Computed values

With PET-MAD-S 1.6 (machine-learned potential), we obtain for the (100) face of LaRh2Si2 in I4/mmm (6.1 Å film) a surface energy per unit area of 1.77 J/m2.
With DFT-r2SCAN, we obtain for the neutral point defect Ni(Pt) in RuPtNiAl3 in P4mm (24-atom cell) a D(E) averaged from about 0.4 eV below to about 0.4 eV above E_F of 0.313 states/eV per atom.
With DFT-PBEsol, we obtain for SrIrCoO6 in P312 a D(E) averaged from about 0.2 eV below to about 0.2 eV above E_F of 0.801 states/eV per atom, a G_Hill of 41.83 GPa, an isotropic Young's modulus in the Voigt–Reuss–Hill (VRH) scheme of 110.8 GPa, an elastic constant C11 of 230.0 GPa, an elastic constant C12 of 128.8 GPa and an elastic constant C13 of 58.43 GPa.
With rMS-RPBEl, we obtain for a slab model of the (001) surface of KNaZnSe2 (about 8 Å thick (on the ordered crystal's own axes), with Te for the outermost Se) an ionisation energy of 4.70 eV.
Calculations on PbBi3Fe3TiO12 in P1 with vdW-DF-C09 (remark: not the ground state) yield a maximum local spin moment of 3.974 Bohr magnetons.
Calculations on the (100) face of LuPb2 in I4/mmm (5.8 Å film) with PET-OMAD-S (machine-learned potential) yield a surface energy per unit area of 0.73 J/m2.
With DFT-r2SCAN, we obtain for a neutral Al vacancy (site 2 of 3) in In3Al3N4P2 in P1 (24-atom cell) a largest displacement magnitude among host-lattice atoms of 1.958 Å.
With DFT-PBEsol, we obtain for RbCrSe2 in R3m a maximum local spin moment of 2.993 Bohr magnetons.
Calculations on a neutral Cd vacancy (site 3 of 5) in Cd5STe4 in Cm (30-atom cell, from the pure elements) with SevenNet-l3i5 (machine-learned potential) yield a defect formation energy of 1.46 eV.
Calculations on the point defect Te(S) in Ag2HgSiSSe3 in Cm (1 in 4) with DFT-PBEsol yield a substitution energy of 0.73 eV.
With DFT-PBEsol, we obtain for the (101) face of MgTaN2 in I41/amd (11.5 Å film) a D(E) averaged from about 0.2 eV below to about 0.2 eV above E_F of 0.275 states/eV per atom.
Calculations on Hf3Ru4Fe in P4/mmm with PBEsol+DMFT yield a maximum PM-phase persistent d-shell moment of 2.993 Bohr magnetons and a maximum equal-time d-shell moment of 3.139 Bohr magnetons.
Calculations on SrPt2CuSi2 in P-3m1 with mBEEF (remark: doubtful: it includes the strain energy of another functional's geometry) yield a formation energy of -0.78 eV atom⁻¹.
With DFT-PBEsol, we obtain for the (010) face of Ti5Sb in Cmmm (6.5 Å film) a surface energy per unit area of 2.24 J/m2.
Calculations on the (001) face of TiTaSn in I4/mmm (21.9 Å film) with DFT-PBEsol yield a work function Φ of 4.11 eV.
With DFT-HSE06, we obtain for ScHf3Pt2 in Pmc21 a D(E) averaged from about 0.4 eV below to about 0.4 eV above E_F of 0.383 states/eV per atom.